Calculated properties

compound; symmetry; case; functional; result
ScGaO3; R3c; -; PBEsol; "lowest zone-centre optic mode frequency (negative when imaginary) 170.1 cm^-1; mean clamped-ion dielectric constant 4.671; orientationally averaged refractive index in the long-wavelength limit 2.161; optical anisotropy Δn (ne − no) -0.052"
ordered In0.8Al0.2P0.2As0.8; Cm; -3% biaxial strain in the (010) plane, other dimensions held; r²SCAN; electron band mass 0.07 mₑ